{"formula": "Sr2HfTiO6", "sg": "P4/mmm", "xc": "DFT (PBEsol)", "remark": "doubtful", "average electron effective mass [m₀]": 0.64}
{"formula": "orthorhombic Ag2PdO2", "sg": "Immm", "case": "pressurized to 4 GPa", "xc": "DFT (PBE)", "lowest zone-centre optic mode frequency (negative when imaginary) [cm⁻¹]": 31.08}
{"formula": "orthorhombic Zr3Ag3Hg2", "sg": "Pmm2", "case": "pressurized to 8 GPa", "xc": "r2SCAN meta-GGA", "density of electronic states g(E) within roughly 0.2 eV on either side of the Fermi level [states/eV per atom]": 0.525}
{"formula": "MgZnO2", "sg": "P3m1", "case": "-0.8% uniaxial strain along [0001]", "xc": "rigid-ion Morse (force field)", "volume [A^3/atom]": 12}
{"formula": "Mg2Zn5O7", "sg": "R3m", "xc": "r2SCAN meta-GGA", "cell length a [Å]": 3.226, "unit-cell parameter c [Å]": 55.24, "density [g/cc]": 4.878, "mean distance to the closest neighbouring atom [Å]": 1.972, "distance from magnesium to the closest atom in its first coordination shell [Å]": 1.963, "longest Mg bond length in the first coordination shell [Å]": 1.974}
{"formula": "MnNiP", "sg": "P-62m", "xc": "SevenNet-l3i5 (machine-learned potential)", "volume [A^3/atom]": 11}
{"formula": "hexagonal Mo2Se3Te", "sg": "P-6m2", "case": "ordering with P3m1 symmetry, 15% of pairs unlike", "xc": "r2SCAN+D3(BJ)", "density [g/cc]": 7.124, "mean distance to the closest neighbouring atom [Å]": 2.562, "cell length a [Å]": 3.358, "unit-cell parameter c [Å]": 26.56}
{"formula": "rhombohedral AgIn2", "sg": "R3m", "case": "uniaxial strain ε = -1.5% along [11-20]", "xc": "DFT (PBE)", "density of electronic states g(E) within roughly 0.2 eV on either side of the Fermi level [states/eV per atom]": 0.426, "uniaxial normal stress (compression negative) [GPa]": -0.073}
{"formula": "cubic AlInGa6Sb8", "sg": "F-43m", "case": "(110)-plane biaxial strain: +3%", "xc": "LAK", "remark": "doubtful: the gap is so narrow that the bands may be crossed or inverted", "calculated direct gap E_g,dir [eV]": 0.068}
{"formula": "monoclinic In4Al2P3N3", "sg": "Cm", "xc": "DFT (PBEsol)", "bulk modulus B [GPa]": 102}
{"formula": "hexagonal ZrN", "sg": "P63/mmc", "case": "ε_biax = -1.5% in the (0001) plane, all other strains zero", "xc": "DFT (PBE)", "lowest zone-centre optic mode frequency (negative when imaginary) [cm⁻¹]": 180.6}
{"formula": "KLaZr2O6", "sg": "P4/mmm", "xc": "r2SCAN meta-GGA", "remark": "doubtful", "hole effective mass (harmonic mean over directions) [m₀]": 1.607}
{"formula": "tetragonal Tl2PbSnF6", "sg": "P4/mmm", "xc": "mBJ", "hole effective mass (harmonic mean over directions) [m₀]": 0.342}
{"formula": "tetragonal In2Te5", "sg": "I4/m", "xc": "PET-MAD-S 1.6 (machine-learned potential)", "remark": "without LO-TO splitting", "highest phonon wavenumber at q = 0 (without LO–TO splitting) [cm⁻¹]": 187}
{"formula": "GaAlPSb", "sg": "Pmm2", "case": "-2% biaxial strain in the (010) plane", "xc": "r2SCAN meta-GGA", "energy difference ΔE with respect to the unstrained lattice [meV per atom]": 9.113, "average of the two in-plane principal stresses (tension taken as positive) [GPa]": -3.033}
{"formula": "orthorhombic Mg2AuIn", "sg": "Pmm2", "xc": "WC", "density of electronic states g(E) within roughly 0.2 eV on either side of the Fermi level [states/eV per atom]": 0.319, "Fermi velocity averaged over the Fermi surface [10⁵ m/s]": 10.15}
{"formula": "orthorhombic In2Al2PBi3", "sg": "Pmm2", "case": "applied [001]–[100] shear of +0.75%", "xc": "PET-MAD-S 1.6 (machine-learned potential)", "energy difference ΔE with respect to the unstrained lattice [meV per atom]": 0.125, "shear stress component [GPa]": 0.191}
{"formula": "monoclinic GeSi4C5", "sg": "Cm", "case": "+3% [010] uniaxial strain, lateral dimensions fixed", "xc": "HSE06@PBE", "calculated band-gap energy [eV]": 2.2}
{"formula": "tetragonal CoNiCu", "sg": "I4mm", "xc": "DFT (PBE)", "volume [A^3/atom]": 11}
{"formula": "orthorhombic TaCuAl", "sg": "Cmmm", "xc": "MACE-MPA-0 (machine-learned potential)", "bulk modulus B [GPa]": 147}
{"formula": "SnZrS2Se2", "case": "isolated sheet, in the unit cell of SnPtS2Se2", "xc": "HSE03", "electron affinity (EA) [eV]": 6.0}
{"formula": "SiC", "sg": "Cm", "case": "+1.6% uniaxial strain along [010]", "xc": "Tersoff (force field)", "remark": "doubtful: it relaxed to a cell whose proportions differ from the given one's by over 8%", "energy difference ΔE with respect to the unstrained lattice [meV per atom]": 2.179, "uniaxial normal stress (compression negative) [GPa]": 3.882}
{"formula": "orthorhombic In3Au2AlSb6", "sg": "C222", "xc": "r2SCAN meta-GGA", "density of electronic states g(E) within roughly 0.4 eV on either side of the Fermi level [states/eV per atom]": 0.454}
{"formula": "monoclinic Sr4AgCuO8", "sg": "C2/m", "case": "(001)-plane biaxial strain: -4.5%", "xc": "DFT (PBE)", "remark": "doubtful", "density of electronic states g(E) within roughly 0.4 eV on either side of the Fermi level [states/eV per atom]": 0.305}